DFT results

According to PBEsol against the same mixture relaxed again, hexagonal Sr3Ca2Bi3 (P63/mcm) (compare: mixture) has an energy in PBEsol above the mixture of its competing phases of 3 meV per atom.

At the DFT-r2SCAN level, orthorhombic BaAl2Se4 (Cccm) shows a net magnetic moment of 0.0 μB per atom.

At the r2SCAN+rVV10 level, Cu2MgSiS4 (I-42m) shows a formation energy of -0.8 eV per atom.

At the evGW0 level, BaY2S4 (Pnma) shows a computed band gap of 3.5 eV.

According to DFT-r2SCAN, tetragonal Hf3ZrO8 (P-4m2) has a shear modulus of 46 GPa and a Young's modulus of 129 GPa.

According to DFT-r2SCAN, monoclinic Lu(SeO3)F (P21/m) has a formation energy of -2.5 eV per atom.

At the r2SCAN+rVV10 level, a (11-20)-oriented rhombohedral Cs4BaI6 surface (R-3c) shows an ionization potential of 5.7 eV.

At the derived from HSE06, and from the study of doping limits (r2SCAN+rVV10, against HSE06's band edges) level, enargite-type copper(I) tetrathiophosphate shows a span between the two doping limits of 2.35 eV.

According to DFT-r2SCAN, a (101)-oriented orthorhombic NaLi6Au5 surface (Immm) has a work function of 2.9 eV.

At the DFT-r2SCAN level, a neutral O vacancy (V_O) in tetragonal SrTi2Nb2O6 (P4/mmm) shows a change of the net moment by a vacancy of 1.01 μB.

According to DFT-r2SCAN, zinc-blende GaN (F-43m) has a density of 6.11 g/cm³, an energy above competing phases of 7 meV/atom and a cohesive energy of 4.46 eV/atom. In the lab, it shows a density of 6.095 g/cm³ (zincblende). In the lab, GaN (wurtzite, P63mc) shows a cohesive energy of 4.64 eV per atom.

According to DFT-r2SCAN, TiTa3N4 (Pm-3m) has a computed band gap of 0.0 eV.